DFT results

Within r2SCAN+rVV10, the reaction OH(surface) + 1/2 F2(g) → F(surface) + 1/2 O2(g) + 1/2 H2(g) on Si0.5Ge0.5(100), with OH on each dimer's Si and H on its Ge, on alternate sides of the row, after replacing 0.8 OH per nm² by F (1.23 nm² surface cell) (remark: this method missed its lab check on metals; one random arrangement of the alloy) is found to have a mean differential reaction energy over the range from zero to this coverage of -0.73 eV.
SiHCH3(a) → CH3(a) + SiH(a) on the tungsten (110) surface was studied in harmonic transition-state theory on optB88-vdW//rev-vdW-DF2 (remark: the same calculation in rev-vdW-DF2 missed its lab check on barriers), where its log10 k_fwd (s⁻¹) at 200 °C equals 1.1, its log10 k_fwd (s⁻¹) at 300 °C equals 3.0, its log10 k_fwd (s⁻¹) at 400 °C equals 4.4 and its log10 of the backward rate constant in site⁻¹ s⁻¹ at 300 °C and unit coverages equals 3.5.
Within r2SCAN+rVV10, the band of the scissor of NH2 bonded to two Si (one mode per cell) at the reacting site before the step N-MoF5* + N2H4 → N-MoF4(NHNH2)* + HF (earlier: MoF6 binds at N-H and loses F as HF; one surface proton had also moved) on β-Si3N4(0001) (NH2: 6.0 nm⁻², NH: 6.0 nm⁻²) (cell area 1.5 nm²) (remark: such values missed their lab check in r2SCAN+rVV10) is found to have a ν̃_harm of 1585 cm^-1 and a harmonic freq. (deuterated, H → D) of 1153 cm^-1.
A Sr_C center in 3C-silicon carbide was studied in r²SCAN, where its closest strontium–silicon distance, charge state +1 equals 2.50 Å and its off-centre displacement of the Sr atom at charge +1 equals 0.87 Å.
Within PBE0-D3(BJ)//ωB97X-D3(BJ), the gas-phase ion-pair formation e⁻ + NbF4(NHMe) → NbF4⁻ + NHMe⁺ (rearranged) + e⁻ (remark: not checked against measurements) is found to have a thermodynamic energy threshold E_thr at 0 K of 7.93 eV.
The Ni-O pair (Ni on Cu's site and interstitial O) in copper (Cu) in Fm-3m (separated by 3.15 Å, 3 host atoms adjacent to both, 6 Cu around O, 108-site supercell) was studied in PBEsol on rescaled r2SCAN geometries (remark: not checked against measurements), where its binding energy E_b (positive values indicate an attractive interaction) equals -0.072 eV.
Within ωB97M-V//r2SCAN+rVV10, EtCpH adsorbed on hydroxylated α-Al2O3(0001), with 15.3 bridging OH per nm² (molecular adsorption, coverage 0.73 nm⁻²) (remark: not checked against measurements) is found to have an adsorption energy (negative if bound) of -0.80 eV.
Within r²SCAN, a Zn atom (neighbours O at 1.92, 1.94 and 1.96 Å; nearest metal Zn at 2.75 Å; 1.72 Å from the defect) at an O vacancy (charge +1; the missing O was bonded to 2 In and 2 Zn; nearest metals Zn at 1.7 Å, In at 2.3 Å, In at 2.8 Å, Zn at 3.1 Å and Ga at 3.1 Å) in a-InGaZnO (In:Ga:Zn = 1:1:2) (remark: a learned potential made the glass; it may ionize in a larger cell; this form is never the stable one in HSE06) is found to have a s contribution to the local spin moment in the PAW sphere of 0.040 electrons, a spin-up minus spin-down p occupancy of the atom's PAW sphere of 0.038 electrons and a d-projected spin population within the atomic PAW sphere of 0.010 electrons.
Within a collision-limit estimate on ωB97M-V//PBE0-D3(BJ), the gas-phase reaction CoCp(CO)2 → CoCp(CO) + CO (remark: not checked against measurements; may be wrong, to judge by measurements; unsure, as CCSD(T) disagrees) is found to have a log10 k_∞ (s⁻¹), upper bound, 200 °C of 6.3, a log10 k_∞ (s⁻¹), upper bound, 300 °C of 8.4 and a log10 k_∞ (s⁻¹), upper bound, 400 °C of 9.9.
Within r2SCAN+rVV10, the reaction Ru(EtCp)* + H2 → RuH* + EtCpH on a-TiO2 (4.1 OH/nm²) after the reaction O-H* + Ru(EtCp)2 → O-Ru(EtCp)* + EtCpH (1.46 nm² supercell) (remark: one patch of a glass that a learned potential made; the saddle may be that of another motion) is found to have a q_B(reacting Ru, TS) from Bader charge analysis of 0.83 e.
Within LDA, Sr3Ti2O7 in the Ruddlesden-Popper structure with aluminum and niobium dopants on titanium sites (1 Al and 1 Nb in 2 formula units) (lowest arrangement found, stress-free, space group Amm2, the ideal Ruddlesden-Popper cell's axes a ≤ b, single domain at 0 K and fixed strain) (remark: the same calculation in r2SCAN+rVV10 missed its lab check) is found to have an average static permittivity ⟨ε_s⟩ of 43.3, a static relative permittivity along the a axis of 54.8, a zero-frequency dielectric constant for E ∥ b of 54.8 and a total (ionic + electronic) dielectric constant in the c direction of 20.3.
Within harmonic transition-state theory on rev-vdW-DF2, the reaction RuCp2* → Ru(Cp)* + (Cp)* on Ru(0001) precovered with 10.1 O per nm² (surface cell area 1.59 nm²) (remark: this method missed its lab check on clean surfaces' barriers; includes a transfer of charge that depends on the cell, and is probably overstated; DFT didn't follow the whole path; may be too fast, as any rise to the separated fragments isn't counted) is found to have a log10 k_fwd (s⁻¹) at 200 °C of -8.2, a log10 k_fwd (s⁻¹) at 300 °C of -4.5 and a log10 k_fwd (s⁻¹) at 400 °C of -1.9.
Within B3LYP-D4/C-PCM, the aqueous cleavage of the Ge-Ge bond of GeH(GeH3)F-GeH3 (a cluster model of germanium) by OH⁻ (3 further explicit waters, etchant at 1 mol/L, associative path) (remark: this method missed its lab check; ωB97M-V's barriers for Ge and SiGe are far above those from measured etch rates) is found to have a free energy difference at 25 °C between the two points that fix the ωB97M-V barrier (upper minus lower) of 82.5 kJ/mol.
Within scalar-relativistic LDA, the isolated neutral As–Os diatomic system (lowest state found, impact parameter b = 0, vs. E_cm) (remark: not checked against measurements) is found to have a r_min(E = 1000 eV) of 0.672 Å and a r_min(E = 3000 eV) of 0.498 Å.
Within CCSD(T)//ωB97X-D3(BJ), the gas-phase dissociation C3H8 → nPr + H (parent molecule: propane) (remark: not checked against measurements) is found to have an energy required to break the bond at T = 0 K of 4.29 eV.
An N atom (bonded to 2 C and In; one of 3 alike) of gaseous tris(dimethylamido)indium (In(NMe2)3) (isolated-molecule calculation) was studied in RPBE ΔSCF on r2SCAN+rVV10 geometries (remark: its lab check passed, but lacked some of these elements), where its N 1s photoelectron peak position on a vacuum-referenced binding-energy scale calibrated with one experimental line equals 403.16 eV and its ΔE_B(N 1s) relative to N bound to 3 H in NH3(g) equals -2.36 eV.
an intermediate of the gas-phase ligand exchange MoF6 + Al(N(CH3)2)3 → Mo(N(CH3)2)F5 + Al(N(CH3)2)2F (singlet, with both the old and the new bonds) was studied in PW6B95-D3(BJ)//ωB97X-D3(BJ) (remark: not checked against measurements), where its enthalpy relative to the separated reactants at 298 K equals -152.7 kJ/mol.
Within rev-vdW-DF2, NH-covered Ni(111) (surface cell area 0.85 nm²) (remark: the surface itself rearranges; at best metastable in rev-vdW-DF2) is found to have a φ (coverage 15.3 nm⁻²) of 3.25 eV and a q_Bader per adsorbate (average, 15.3 nm⁻²) of -0.56 e.
Within DD-r2SCAN, the Va_N–C_N complex in wurtzite aluminum nitride in P63mc (lowest-energy configuration for each charge state) (remark: not checked against measurements) is found to have a lowest eigenvalue of the elastic dipole tensor in charge state +1, with the Fermi level at the VBM (positive for lattice expansion) of 6.9 eV, an elastic dipole tensor, middle principal component, q = +1, E_F at VBM, positive if the defect expands the lattice of 7.2 eV and a highest elastic dipole principal value for the defect with charge +1, Fermi level at the top of the valence band (expansion positive) of 11.1 eV.
Within harmonic transition-state theory on RPBE//rev-vdW-DF2, the reaction of adsorbed hfac with adsorbed N2H4 to give adsorbed Hhfac and adsorbed NH2NH on Ir(211) (Hhfac: hexafluoroacetylacetone (enol), hfac: hexafluoroacetylacetonate) is found to have a log10 of the forward reaction rate per site in s⁻¹ at unit coverages and 200 °C of 6.5, a log10 of the forward reaction rate per site in s⁻¹ at unit coverages and 300 °C of 7.6, a log10 of the forward reaction rate per site in s⁻¹ at unit coverages and 400 °C of 8.3 and a log10 of the backward rate constant in site⁻¹ s⁻¹ at 300 °C and unit coverages of 10.0.
The reaction tBuCOOH → O2CtBu* + H* (by O-H scission; tBuCOOH = pivalic acid) on amorphous HfO2 with 6.7×10¹⁴ OH/cm² (1.19 nm² supercell) was studied in optB88-vdW//r2SCAN+rVV10 (remark: r2SCAN+rVV10 missed its lab check on barriers; a lower path may exist; an unconfirmed saddle; one patch of a glass that a learned potential made; other bonds change too), where its activation barrier from the adsorbed state equals 0.19 eV and its E_TS − E(separated reactants) equals -1.38 eV.
the reaction SiClF3* → SiF3* + Cl* on Si/Ti-terminated C54-TiSi2(131) (axes a < b < c) was studied in rev-vdW-DF2, where its Si–Cl distance in the transition state, breaking bond equals 2.10 Å, its ν‡ (magnitude of the imaginary frequency, fixed slab) equals 88 cm^-1, its Q_ads^TS (Bader, net) equals -0.24 e and its ZPE difference between transition state and initial state equals -0.03 eV.
the gas-phase reaction Al(dmap)(CH3)2 → Al(CH3)2 + dmap (dmap: 1-dimethylamino-2-propoxide) was studied in r2SCAN-D4//PBE0-D3(BJ) (remark: not checked against measurements), where its ΔH_r(T = 298 K) equals 528.7 kJ/mol.
the elementary step SiBr2CH3* + * → SiBrCH3* + Br* on tetragonal WSi2(112) with Si termination was studied in optB88-vdW//rev-vdW-DF2 (remark: the same calculation in rev-vdW-DF2 missed its lab check; no saddle, as the path falls straight to the products), where its ΔE_max of the proposed path vs. adsorbed reactant equals 0.47 eV.